Computed values

- trigonal Al4AsSb3 [P3m1, #156], neutral aluminum on the arsenic site, 72-atom supercell: r2SCAN (remark: doubtful: the moment doesn't fit the electron count, so bands are partly filled on this k-mesh) total magnetization of the cell 1.5 μ_B, max. atomic spin moment ms 0.234 μ_B
- Y2CoS2Te2O14 [P-1], Hf substituting for Y, 1 in 4: r2SCAN+rVV10 total magnetization of the cell 5 μ_B, max. atomic spin moment ms 2.629 μ_B
- monoclinic KBPO4F [Cc, #9], neutral phosphorus monovacancy, 48-atom supercell: r2SCAN total magnetization of the cell 1 μ_B, max. atomic spin moment ms 0.551 μ_B
- monoclinic potassium tantalum oxide (KTaO3) [C2/c, #15], neutral tantalum monovacancy (4-fold site), 40-atom supercell: PBEsol total magnetization of the cell 1 μ_B, max. atomic spin moment ms 0.620 μ_B
- SrPS3 [P21/c], Sn substituting for P, 12.5% Sn: AM05 total magnetization of the cell 1 μ_B, max. atomic spin moment ms 0.190 μ_B
- Na3PuO4 [Fmmm], W substituting for Pu, 1 in 4: TASK total magnetization of the cell 10 μ_B, max. atomic spin moment ms 4.045 μ_B
- cubic indium nitride (InN) [F-43m, #216], bromine atom occupying a nitrogen lattice site, 1 of 16 replaced: HSE06 (remark: doubtful) total magnetization of the cell 0.250 μ_B, max. atomic spin moment ms 0.009 μ_B
- cubic sodium silver hafnium sulfide (NaAg3HfS4) [P-43m, #215], neutral hafnium monovacancy, 36-atom supercell: LDA (remark: doubtful) total magnetization of the cell 0.259 μ_B, max. atomic spin moment ms 0.020 μ_B
- monoclinic magnesium manganese oxide (MgMnO2) [P21/m, #11], neutral interstitial oxygen, 32-atom supercell: PBEsol total magnetization of the cell 0.001 μ_B, max. atomic spin moment ms 4.287 μ_B
- monoclinic MgAg2SiSSe3 [Cm, #8], bromine atom occupying a selenium lattice site (site 1 of 2), 1 of 12 replaced: r2SCAN+D3(BJ)-ATM total magnetization of the cell 1 μ_B, max. atomic spin moment ms 0.260 μ_B
- cubic Cs4HF3 [Pm-3m, #221], oxygen atom occupying a fluorine lattice site, 1 of 12 replaced: r2SCAN+D4 total magnetization of the cell 1 μ_B, max. atomic spin moment ms 0.953 μ_B
- InVO4-V, mercury atom occupying an indium lattice site, 1 of 4 replaced: r2SCAN+rVV10 total magnetization of the cell 0.991 μ_B, max. atomic spin moment ms 0.155 μ_B
- Ruddlesden–Popper Sr3Ti2O7 [I4/mmm], Br substituting for O (site 2 of 3), 1 in 14: PBEsol+U (remark: doubtful) total magnetization of the cell 0.122 μ_B, max. atomic spin moment ms 0.109 μ_B
- trigonal rubidium zirconium fluoride (Rb2ZrF6) [P-3m1, #164], sulfur atom occupying a fluorine lattice site, 1 of 18 replaced: HLE17 total magnetization of the cell 0.997 μ_B, max. atomic spin moment ms 0.582 μ_B
- cubic titanium niobium fluoride (TiNbF6) [Fm-3m, #225], neutral titanium on the niobium site, 32-atom supercell: r2SCAN total magnetization of the cell 11 μ_B, max. atomic spin moment ms 1.151 μ_B
- Rb2SeCl6 [Fm-3m], neutral Rb vacancy, 36-atom cell: r2SCAN+rVV10 total magnetization of the cell 1 μ_B, max. atomic spin moment ms 0.038 μ_B